Formula, Space group, System, Functional, CBM effective mass [m₀]
Ag2MgSiO4, I-4, pressurized to 6 GPa, r2SCAN, 0.39
KHgTe, C2/m, -, PBEsol, 0.17